According to r2SCAN+rVV10, Na15Sn4ReO18F2 (space group P2, #3) has an atomic volume of 12.0 A^3/atom.